Formula  Space group  Theory  Result  experiment
CrW2B4  Immm, No. 71  DFT (r2SCAN)  largest atomic magnetic moment 2.18 Bohr magnetons; μ_0M_s 0.00 T; abs(P(E_F)) 0.0 %; energy of the lowest non-ferromagnetic order relative to the ferromagnetic state -44 meV per magnetic atom  -
CuI-IV  -  rev-vdW-DF2  formation energy -0.1 eV/atom  CuI (marshite, F-43m): formation enthalpy -67.8 kJ/mol, or -0.351 eV/atom (298 K)
Rh3Sc  Pm-3m, No. 221  DFT (r2SCAN)  room-temperature resistivity 14 μΩ-cm  -
Tl3RbBr4  Pm-3m, No. 221  DFT (r2SCAN)  theoretical min. direct gap 2.57 eV  -